DFT results

formula	functional	remark	binding energy of the free neutral atom to the sheet (positive if bound) [eV]
N adatom on a freestanding 1T-phase PtS<sub>2</sub> monolayer	r2SCAN+rVV10	the same atoms are lower as another defect; not checked against measurements	2.27